Calculated properties

Formula & Space group & Case & Method & Remark & Result \\
\hline
monoclinic HfO$_2$ & - & nearest-neighbor $\mathrm{C_{O}}$–$\mathrm{In_{Hf}}$ pair, charge 0, at a 3-fold site of O, C1 symmetry, local vibrational mode: the only one, mainly a stretch of O-C & r2SCAN & its lab check passed, but had no case like this & harmonic frequency 887 cm-1; ω$_{harm}$ (¹²C → ¹³C at the defect's C) 867 cm-1; harmonic frequency ω with an O atom 1.46 Å away from the defect's C labeled as ¹⁸O instead of ¹⁶O 869 cm-1 \\
La,F-codoped monoclinic Hf$_{0.5}$Zr$_{0.5}$O$_2$ (P21/c) with La on 3.12% of cation sites and F on 1.56% of anion sites & - & stress-free, one quasi-random Zr16Hf15LaO63F cell & r2SCAN & - & mean static relative permittivity at constant strain 19.2; minimum principal value of the static relative permittivity tensor at fixed strain 15.8; ε$_2$^S (static, ε$_1$^S ≤ ε$_2$^S ≤ ε$_3$^S, principal values) 20.1; ε$_{max}$^S (static, largest principal value) 21.7 \\
PdAl & P2$_1$3 & off-center N on the Pd site & RPBE + defect scattering theory & not checked against measurements; a host atom left its site as it relaxed & Δρ$_0$/c in the dilute limit 58.1 μΩ cm per at.% \\
gas-phase reaction HfCl3(SMe) → HfCl3 + SMe & - & - & r2SCAN-D4//PBE0-D3(BJ) & not checked against measurements & bond dissociation enthalpy, ΔH_298 363.9 kJ/mol \\
gas-phase reaction AlH(CH3)2 → AlH(CH3) + CH3 & - & - & rev-vdW-DF2//PBE0-D3(BJ) & not checked against measurements & enthalpy of reaction at 298 K 329.2 kJ/mol \\
gas-phase reaction TaO(OiPr)3 → Ta(O)H(OiPr)2 + Me2CO & - & - & transition-state theory on ωB97M(2)//PBE0-D3(BJ) & not checked against measurements; the saddle lies below the separated products & log10 of the high-pressure-limit rate constant in s⁻¹ at 200 °C -6.4; log10 of the high-pressure-limit rate constant in s⁻¹ at 300 °C -2.8; log10 of the high-pressure-limit rate constant in s⁻¹ at 400 °C -0.3 \\
wurtzite Al0.67Sc0.33N with Ga on 16.7% of the cation sites & - & (0001) film at +3% biaxial strain, one quasi-random Al24Sc16Ga8N48 cell & LDA & not checked against measurements & longitudinal sound velocity v$_{33}$^D 7.76 km s⁻¹ \\
loss of neutral HfCl$_3$ on electron ionization of gaseous HfCl$_3$(OSiH$_3$) to leave a rearranged SiH$_3$O⁺ cation and 2 free electrons & - & - & B2GP-PLYP-D3(BJ)//ωB97X-D3(BJ) & not checked against measurements & thermochemical threshold at 0 K 12.35 eV \\
bare W(110) & - & inhibitor layer of FC6H4NH2 (bound by FC6H4NH2 → C6H5NF* + ½ H2), 1.48 nm² cell & r2SCAN+rVV10 & this method missed its lab check on layers' densities and losses & saturated surface coverage, with filling stopped when sites run out or the energy gain per further molecule is more than 2.0 eV below that of the first 2.7 molecules per nm² \\
CH$_2$NCH* → CHNCH* + H* on Ir(111) & - & - & optB88-vdW//rev-vdW-DF2 & the same calculation in rev-vdW-DF2 missed its lab check & forward activation barrier from the adsorbed reactant 0.86 eV \\
B-substituted wurtzite Al$_{0.75}$Sc$_{0.25}$N (8.33% cation-site substitution) & - & (0001) film at -1% biaxial strain, one quasi-random Al32Sc12B4N48 cell & r2SCAN+rVV10 & not checked against measurements & longitudinal sound velocity v$_{33}$^D 9.55 km s⁻¹ \\
substitutional N on the O site in amorphous In-Ga-O (In:Ga = 1:5) & - & at an O site originally bonded to Ga at 1.84 Å, Ga at 1.84 Å, Ga at 1.92 Å & HSE06 (relaxed in HSE06) & a learned potential made the glass; not checked against measurements, and a related check on crystals missed; one site in one model; includes a lasting rearrangement of the glass & trap depth E$_c$ − E$_t$ (0/1+) 0.92 eV; trap level E$_t$ − E$_v$ (1-/1+) 2.19 eV; trap level E$_t$ − E$_v$ (0/1+) 2.34 eV \\
gas-phase abstraction Pt(MeCp)(CH3)3 + Cl → Pt(MeCp)(CH2)(CH3)2 + HCl & - & - & r2SCAN-D4 on a saddle from the learned potential OrbMol-v2 & not checked against measurements; DFT didn't confirm this saddle & relative electronic energy of the doublet TS (separated reactants = 0) -71.6 kJ/mol \\
added aluminum atom in amorphous SiO$_2$ of low density & - & mean over cells' lowest sites & PBEsol on r2SCAN geometries & not checked against measurements; the glass is a bond-switching model & trap level E$_t$ − E$_v$ (0/1+) 3.92 eV \\
CO* → C* + O* on C-precovered Mo(110) (8.9 C atoms/nm²) & - & 1.12 nm² cell & rev-vdW-DF2 & this method missed its lab check on clean surfaces' barriers; the surface itself rearranges; the layer rearranges into a higher form than its reference, and a lower one may exist; the layer has a lower arrangement that the search missed; may include a further rebuilding of the surface & forward activation barrier from the adsorbed reactant 0.75 eV; transition-state energy relative to the separately adsorbed products 2.40 eV \\
Dy2O3 & Ia-3 & N on O's site & HSE06 & the host's gap may be too narrow; not checked against measurements; 4f levels left out & trap level E$_t$ − E$_v$ (2+/3+) 1.06 eV; trap depth E$_c$ − E$_t$ (2+/3+) 4.41 eV; trap level E$_t$ − E$_v$ (0/2+) 1.72 eV; trap depth E$_c$ − E$_t$ (0/2+) 3.75 eV; trap level E$_t$ − E$_v$ (1-/0) 2.38 eV; trap depth E$_c$ − E$_t$ (1-/0) 3.10 eV \\
acid dissociation [Hf(OH)$_5$(H$_2$O)]⁻ ⇌ [Hf(OH)$_6$]²⁻ + H⁺ in aqueous solution & - & - & ωB97M-V/SMD//B3LYP-D4 with 12 explicit outer waters & this method missed its lab check; the method's mean absolute error on like measurements is 1.6 log units; a structure keeps a stray imaginary mode & −log K$_a$ at 25 °C 9.3; ΔG° of reaction at 25 °C 52.8 kJ/mol \\
amorphous SiO$_2$ film surface with an areal OH density of 4.1/nm² & - & reaction O-H* + SiHCl3 → O-SiCl3* + H2, 1.45 nm² cell, gas at 10 Pa & transition-state theory on r2SCAN+rVV10 & this method missed its lab check on sticking probabilities; one patch of a glass that a learned potential made; the slab has a lower form; with estimated vibrations & log₁₀ of the net reaction rate per surface site (s⁻¹) at 150 °C, side reactions ignored -8.8; log₁₀ of the net reaction rate per surface site (s⁻¹) at 250 °C, side reactions ignored -7.4; log₁₀ of the net reaction rate per surface site (s⁻¹) at 350 °C, side reactions ignored -6.5; log₁₀ of the net reaction rate per surface site (s⁻¹) at 450 °C, side reactions ignored -5.8 \\
TiAl & P4/mmm & N trapped at a vacancy of Ti, N next to 2 Al and 3 Ti, including the vacancy's formation, N taken from N2 gas, removed Ti referred to the pure element & r2SCAN & not checked against measurements; run without spin, though r2SCAN would give the crystal moments; a site further from the vacancy may bind it more & dissolution energy neglecting zero-point vibrations -0.26 eV; solution energy E$_{sol}$ including zero-point energy -0.25 eV \\
an intermediate of the gas-phase ligand exchange TaBr5 + BH3 → TaHBr4 + BH2Br & - & singlet, with both the old and the new bonds & ωB97X-D3(BJ) & - & B–Br separation for the bond created by the reaction 2.10 angstrom; Mayer bond index of the B-Br bond that the reaction creates 0.75 \\
intermediate of the gas-phase oxidative addition NbCp(CO)3 + H2 → NbH2Cp(CO)3 & - & singlet, with both the old and the new bonds & r2SCAN-D4//ωB97X-D3(BJ) & not checked against measurements & enthalpy at 298 K with respect to the infinitely separated reactants -79.4 kJ/mol \\
dissociative electron capture by gaseous FeCl$_2$(CO)$_4$ to give FeCl(CO)$_4$ + Cl⁻ & - & - & B2GP-PLYP-D3(BJ)//ωB97X-D3(BJ) & not checked against measurements & thermochemical threshold at 0 K -1.82 eV \\
reaction Ru(Me-amd)2* → Ru(CH3NC(CH3)NCH2)(Me-amd)* + H* on Al-terminated RuAl(100) & - & Me-amd: N,N'-dimethylacetamidinate & optB88-vdW//rev-vdW-DF2 & the same calculation in rev-vdW-DF2 missed its lab check; the barrier may be too low, as DFT didn't follow the whole path & forward activation barrier from the adsorbed reactant 1.37 eV \\
AlN(0001) slab in which three of every four top aluminum atoms carry NH$_2$ and the fourth carries NH$_3$ & - & reaction N-H* + MoO2Cl2 → N-MoO2Cl* + HCl, 1.00 nm² cell, gas at 10 Pa & transition-state theory on rev-vdW-DF2//r2SCAN+rVV10 & this method missed its lab check on sticking probabilities; a higher saddle may lie on the way; a lower path may exist; other bonds change too; the polar slab has an unscreened field; the saddle may be that of another motion & log10 of the reaction probability per surface collision at 250 °C -7.1 \\
gas-phase dissociative ionization e⁻ + MoO2(acac) → MoO2⁺ + acac + 2 e⁻ & - & acac: acetylacetonato & B2GP-PLYP-D3(BJ)//ωB97X-D3(BJ) & not checked against measurements; spin-contaminated & thermochemical threshold at 0 K 13.98 eV \\
gas-phase dissociative ionization e⁻ + BCl(NEtMe) → BCl + NEtMe⁺ (rearranged) + 2 e⁻ & - & - & PBE0-D3(BJ)//ωB97X-D3(BJ) & not checked against measurements & thermochemical threshold at 0 K 9.14 eV \\
H atom elimination from SnH$_3$(CF$_3$) upon gas-phase electron capture to leave the SnH$_2$(CF$_3$)⁻ anion & - & - & CCSD(T)//ωB97X-D3(BJ) & not checked against measurements & thermochemical threshold at 0 K 0.58 eV \\
clean Si(001)-2×1 with +1.5% in-plane biaxial strain & - & reaction Si2H6(g) → Si2H5* + H* (dissociative adsorption) at the two atoms of one dimer (bare Si and bare Si), 2.44 nm² cell & transition-state theory on HSE06-D3(BJ)//r2SCAN+rVV10 & r2SCAN+rVV10 missed its lab check on barriers & decadic logarithm of the rate per available site in 1/s, from the gas phase over the barrier, at 1 Torr and 600 °C 4.4; decadic logarithm of the rate per available site in 1/s, from the gas phase over the barrier, at 1 Torr and 800 °C 3.9; decadic logarithm of the rate per available site in 1/s, from the gas phase over the barrier, at 1 Torr and 1000 °C 3.5; log k (base 10, s⁻¹) referenced to the adsorbed state, T = 400 °C 10.3; log k (base 10, s⁻¹) referenced to the adsorbed state, T = 600 °C 10.6; log k (base 10, s⁻¹) referenced to the adsorbed state, T = 800 °C 10.8 \\
gas-phase reaction Mg(iPr)2 → MgH(iPr) + propene & - & - & transition-state theory on ωB97M-V//PBE0-D3(BJ) & not checked against measurements & log10 of the high-pressure-limit rate constant in s⁻¹ at 200 °C -1.7; log10 of the high-pressure-limit rate constant in s⁻¹ at 300 °C 0.9; log10 of the high-pressure-limit rate constant in s⁻¹ at 400 °C 2.8 \\
Sb substituting for one Al atom at a depth of 2.1 Å in Al/Co-terminated CoAl(110) & - & - & r2SCAN+rVV10 on rescaled rev-vdW-DF2 geometries & the same calculation in rev-vdW-DF2 missed its lab check on pure metals; the slab may have a lower magnetic state & substitutional incorporation energy (Sb source: gaseous SbH$_3$ minus 3/2 H$_2$, Al sink: crystalline Al) 0.53 eV; segregation energy E$_{seg}$ with respect to the same type of site at a depth of 4.1 Å (negative if this site is favoured) -0.45 eV \\
iridium cluster containing 5 atoms, supported on platinum(111) & - & unreacted with the surface & PBEsol & the same calculation in r2SCAN+rVV10 missed its lab check & energy of the heaped or upright form less the flat-lying form 0.30 eV \\
Cl substituting for Ti at the coincidence interface of C54 TiSi2(001) with Si-terminated 3C-SiC(111) & - & substituting for Ti 0.7 Å from the interface plane, one solute atom per 0.59 nm², matched at 3:7 surface cells, rotated by 10.7°, SiC strained by 1.6% and 1%, with a the shortest axis and c the longest & r2SCAN & not checked against measurements; an idealized interface, with no sites tried inside the SiC; the two sides sheared, so it depends on the coverage; the solute relaxes over 1 Å off that site & ΔE$_{seg}$ from a substitutional site in bulk TiSi$_2$ (negative = attractive) -3.63 eV \\